{"formula": "Si-rich a-SiN:H with 13 at.% H (Si₅₂N₅₆H₁₆ model)", "case": "one Ar atom, at one cell's bottleneck, in a ring of 6 Si and 4 N atoms, centred 1.04 Å from the nearest atom of the undisturbed glass, closest contact Ar to Si 2.35 Å", "xc": "r2SCAN+rVV10", "remark": "not checked against measurements; the glass is a bond-switching model; bonds of the glass change", "barrier to permeation (highest point of the easiest path through the glass, relative to the free gas) [eV]": 7.44, "barrier to diffusion (highest point of the easiest path through the glass, relative to the lowest site) [eV]": 7.64, "zero-point correction to the barrier to permeation [eV]": 0.03}
{"formula": "Si₂N₂O", "sg": "Cmc2₁", "case": "substitutional Cu on the Si site (CuSi), total spin moment of 1 μB in the -2 charge state and 0 μB in the -3 charge state", "xc": "HSE06", "remark": "such energies were too low in their lab check", "vertical emission energy if radiative (electron capture at charge -2) [eV]": 0.26, "vertical photoionization energy (electron release from charge -3) [eV]": 1.88, "vertical emission energy if radiative (hole capture at charge -3) [eV]": 4.71, "vertical photoionization energy (hole release from charge -2) [eV]": 6.34}